Within LAK on r²SCAN geometries, an H atom (neighbours In at 1.81 Å (which has 5 O), In at 1.91 Å (4 O); nearest O at 2.62 and 2.63 Å) at interstitial H (charge -1; as H on metal; nearest metals In at 1.8 Å, In at 1.9 Å, In at 3.0 Å, In at 3.4 Å and Zn at 3.7 Å) in amorphous indium zinc oxide with an atomic In:Zn ratio of 2:1 (remark: such values missed their lab check, which had only other elements; a learned potential made the glass; usually not the lowest form at this charge; includes a lasting rearrangement of the glass) is found to have a ²H quadrupole coupling C_Q (eQV_zz/h) of 0.062 MHz and an EFG tensor asymmetry of 0.28.
Be-substituted rocksalt CaO (8 Be_Ca per 16-f.u. cell) (space group P1, single quasi-random configuration, relaxed stress-free cell, referred to pseudocubic axes a ≤ b ≤ c) was studied in r²SCAN+rVV10 (remark: not checked against measurements; the rock-salt cell is probably only metastable; the rock-salt cell is partly reconstructed; includes local shifts around the defects), where its mean Ca polar displacement along the a axis equals 0.150 Å, its average polar displacement of Ca along b equals 0.082 Å, its mean polar off-centring of calcium along the c axis equals 0.189 Å and its point-charge polarization with formal ionic charges equals 46.2 μC/cm2.
Within r²SCAN with a full core hole, an O atom (neighbours Ga at 1.90 Å (which has 4 O), Ga at 1.94 Å (4 O), Ga at 2.03 Å (6 O), In at 2.38 Å (6 O); 3.9 Å from the defect) at an O vacancy (charge +2; the missing O was bonded to 3 Ga; nearest metals Ga at 2.2 Å, Ga at 2.2 Å, Ga at 2.8 Å, Ga at 2.9 Å and Ga at 3.5 Å) in amorphous indium gallium oxide with an atomic In:Ga ratio of 1:1 (remark: such values missed their lab check; a learned potential made the glass) is found to have an O K-edge absorption onset shift relative to the same atom without the defect of 0.35 eV and a ΔE_centroid (O K-edge XAS, relative to the same atom without the defect) of -0.26 eV.
Within r²SCAN+rVV10, the H interstitial near the amorphous HfO2/monolayer WS2 interface (0.4 Å into the monolayer WS2 from interface 2, bonded to 1 O at charge +1, bonded to 1 Hf at charge -1, Fermi level at the VBM of monolayer WS2, against H2 molecules) (remark: one site in one model; not checked against measurements) is found to have a formation energy for a defect charge of +1 of -1.90 eV, a formation energy for a defect charge of 0 of 1.85 eV and a formation energy for a defect charge of -1 of 2.69 eV.